Computed values

NH4MoO3(IO3) (Pna21, No. 33) was studied in r2SCAN+U, where its nearest neighbours (N–H) equals 1.02 Å, its nearest neighbours (Mo–O) equals 1.71 Å and its nearest neighbours (I–O) equals 1.81 Å.